Calculated properties

At the HISS level, an extra oxygen atom in an interstitial position near the SiO2/SiC(11-20) boundary (4H polytype) (within amorphous SiO2, 1.0 Å off interface 2, attached to 2 Si in charge state q = +2, to 2 Si in charge state q = -2) (remark: one site in one model; its rebonding leaves an atom further out short of a bond; the same calculation in HSE06 missed its lab check) shows an effective correlation energy U (charge -1) of -1.23 eV.